{"compound": "TaNb₃Se₈", "space_group": "P3m1, trigonal", "method": "GGA-PBE", "remark": "doubtful", "density of states within about 0.4 eV of the Fermi level [states/eV per atom]": 0.690}